Calculated properties

| formula | space group | method | mean electron mass [electron masses] |
|---|---|---|---|
| Na2PdC2 | P-3m1 | GLLB-SC | 0.31 |